Computed values

compound; symmetry; expt.; functional; result
tungsten germanide W₅Ge₃; I4/mcm, tetragonal; -; r²SCAN; "mass per unit volume 15.62 g cm⁻³; decomposition energy ΔEd (compound minus competing phases) 225 meV per atom; cohesive energy 6.21 eV/atom; density of states at the Fermi level 0.50 per eV per atom"
Cr₂O₃F; P2₁, monoclinic; -; r2SCAN+U; "mass per unit volume 4.75 g cm⁻³; density of states at the Fermi level 0.306 per eV per atom"
Cr₂RbOF₅; I4₁md, tetragonal; -; r2SCAN+U; "mass per unit volume 3.82 g cm⁻³; decomposition energy ΔEd (compound minus competing phases) 43 meV per atom"
lithium metaniobate (LiNbO₃); Pnma, orthorhombic; LiNbO3 (R3c): density 4644 kg/m³ (single crystal, 277 K); GGA-PBE; "mass per unit volume 4.31 g cm⁻³; cohesive energy 6.02 eV/atom"
EuSn intermetallic; Cmcm, orthorhombic; -; r²SCAN; "mass per unit volume 6.97 g cm⁻³; cohesive energy 3.53 eV/atom; density of states at the Fermi level 0.68 per eV per atom"
ScVNiAl intermetallic; F4̄3m, cubic; -; r²SCAN; "mass per unit volume 5.01 g cm⁻³; cohesive energy 4.64 eV/atom; density of states at the Fermi level 0.04 per eV per atom"
chromium(II) hydride (CrH₂); Fm3̄m, cubic; -; GGA-PBE; "mass per unit volume 5.04 g cm⁻³; decomposition energy ΔEd (compound minus competing phases) 45 meV per atom; cohesive energy 2.84 eV/atom; density of states at the Fermi level 0.48 per eV per atom"
nickel molybdenum oxide NiMo₂O₆; P4₂/mnm, tetragonal; -; r2SCAN+U; mass per unit volume 5.97 g cm⁻³
chromium phosphide Cr₃P; Pm3̄n, cubic; Cr3P (tetragonal, I-4): density 6.1 g/cm³; GGA-PBE; "mass per unit volume 7.01 g cm⁻³; decomposition energy ΔEd (compound minus competing phases) -49 meV per atom; cohesive energy 4.31 eV/atom; density of states at the Fermi level 0.73 per eV per atom"
EuPdGa2; Cmcm; -; r²SCAN; "mass per unit volume 8.14 g cm⁻³; decomposition energy ΔEd (compound minus competing phases) 34 meV per atom; cohesive energy 3.70 eV/atom; density of states at the Fermi level 0.75 per eV per atom"
NaCl-type caesium fluoride; -; density 4.64 g/cm³ (single crystal), cohesive energy 3.6 eV per atom (from formation heats); GGA-PBE; "mass per unit volume 4.41 g cm⁻³; decomposition energy ΔEd (compound minus competing phases) -1258 meV per atom; cohesive energy 3.57 eV/atom"
Ca2BN2(N3); R-3m; -; r²SCAN; "mass per unit volume 2.17 g cm⁻³; decomposition energy ΔEd (compound minus competing phases) 34 meV per atom; cohesive energy 5.14 eV/atom"
HfMnSi2; Pbam; -; r²SCAN; "mass per unit volume 8.37 g cm⁻³; decomposition energy ΔEd (compound minus competing phases) -20 meV per atom; cohesive energy 5.35 eV/atom; density of states at the Fermi level 0.23 per eV per atom"
Pd₅Cu₃ intermetallic; Im3̄m, cubic; -; r²SCAN; "mass per unit volume 10.90 g cm⁻³; decomposition energy ΔEd (compound minus competing phases) 38 meV per atom; cohesive energy 4.08 eV/atom; density of states at the Fermi level 0.73 per eV per atom"
CsScS₂O₈; P3̄m1, trigonal; CsScS2O8 (trigonal, anhydrous alum type, P321): density 3.065 g/cm³ (293 K, pycnometry); r²SCAN; "mass per unit volume 2.99 g cm⁻³; decomposition energy ΔEd (compound minus competing phases) 8 meV per atom; cohesive energy 5.00 eV/atom"
rock-salt ScAs; Fm-3m; cohesive energy 945 kJ/mol (heats of formation); GGA-PBE; "mass per unit volume 4.83 g cm⁻³; decomposition energy ΔEd (compound minus competing phases) -403 meV per atom; cohesive energy 4.93 eV/atom; density of states at the Fermi level 0.14 per eV per atom"
WNiIr intermetallic; Imm2, orthorhombic; -; r²SCAN; "mass per unit volume 17.81 g cm⁻³; cohesive energy 6.78 eV/atom; density of states at the Fermi level 0.62 per eV per atom"
chalcopyrite beryllium silicon nitride; -; BeSiN2 (wurtzite, P63mc): density 3.24 g/cm³ (X-ray density); r²SCAN; "mass per unit volume 3.25 g cm⁻³; cohesive energy 5.91 eV/atom"
BiYTeS₂; R3m, rhombohedral; -; r2SCAN+rVV10; "mass per unit volume 5.80 g cm⁻³; decomposition energy ΔEd (compound minus competing phases) 60 meV per atom; cohesive energy 4.43 eV/atom"
rock-salt cadmium(II) telluride; -; "CdTe (F-43m): cohesive energy 2.2 eV per atom; CdTe (cubic, F-43m): density 5.85 g/cm³"; GGA-PBE; "mass per unit volume 6.94 g cm⁻³; decomposition energy ΔEd (compound minus competing phases) 180 meV per atom; cohesive energy 1.86 eV/atom; density of states at the Fermi level 0.56 per eV per atom"
barium erbium oxide Ba₃Er₂O₆; C2/m, monoclinic; -; HSE; "mass per unit volume 6.87 g cm⁻³; decomposition energy ΔEd (compound minus competing phases) 192 meV per atom"
rubidium barium niobium oxide RbBa₂Nb₃O₁₀; Cm, monoclinic; -; r²SCAN; "mass per unit volume 5.53 g cm⁻³; decomposition energy ΔEd (compound minus competing phases) 46 meV per atom; cohesive energy 6.28 eV/atom"
molybdenum nickel phosphide MoNiP₂; P6₃/mmc, hexagonal; -; r²SCAN; "mass per unit volume 6.72 g cm⁻³; decomposition energy ΔEd (compound minus competing phases) -30 meV per atom; cohesive energy 4.89 eV/atom; density of states at the Fermi level 0.26 per eV per atom"
tungsten iron boride W₂FeB₂; P4/mbm, tetragonal; -; r²SCAN; "mass per unit volume 14.06 g cm⁻³; decomposition energy ΔEd (compound minus competing phases) -29 meV per atom; cohesive energy 6.97 eV/atom; density of states at the Fermi level 0.35 per eV per atom"